DFT results

CrFe5Pt (space group R3m), on the lattice of CrFe5Ni by DFT (PBEsol) -> mean distance to the nearest neighbour 2.375 Å, mean distance from the Pt site to its 12 nearest neighbours 2.528 Å
SrCa₂Ga₄O₉ (space group R32, rhombohedral), using the SrCa₂In₄O₉ cell parameters by r2SCAN meta-GGA -> mean distance to the nearest neighbour 2.182 Å, mean distance from the Ga site to its 6 nearest neighbours 2.137 Å
beta-MoGe₂ (space group I4/mmm, tetragonal), ε_biax = +2.4% in the (100) plane, all other strains zero by r2SCAN meta-GGA -> mean distance to the nearest neighbour 2.703 Å, shortest distance from Mo to its first shell of neighbours 2.730 Å, longest distance from Mo to its first shell of neighbours 2.850 Å
thortveitite-type In₂Ge₂O₇, ε_biax = -3.6% in the (100) plane, all other strains zero by HSE06 hybrid DFT (remark: doubtful: two programs disagree under PBEsol) -> mean distance to the nearest neighbour 1.782 Å, shortest distance from O to its first shell of neighbours 1.708 Å, longest distance from O to its first shell of neighbours 1.726 Å
Au₈SiGe₃S₁₂ (space group P1, triclinic), using the Ag₈SiGe₃S₁₂ cell parameters by r2SCAN meta-GGA -> mean distance to the nearest neighbour 2.250 Å, mean distance from the Au site to its first shell of neighbours 2.664 Å
Y₂Ga₂Ge₂N (space group I4/mmm, tetragonal), using the Y₂Sc₂Ge₂N cell parameters by r2SCAN meta-GGA -> mean distance to the nearest neighbour 2.426 Å, mean distance from the Ga site to its 2 nearest neighbours 2.152 Å
LaZn₂Si₂N (space group Cmmm, orthorhombic), using the LaMn₂Si₂N cell parameters by DFT (PBEsol) -> mean distance to the nearest neighbour 2.175 Å, mean distance from the Zn site to its 2 nearest neighbours 1.975 Å
MoCo₃ (space group R-3m, rhombohedral), using the TaCo₃ cell parameters by r2SCAN meta-GGA -> mean distance to the nearest neighbour 2.504 Å, mean distance from the Mo site to its 12 nearest neighbours 2.555 Å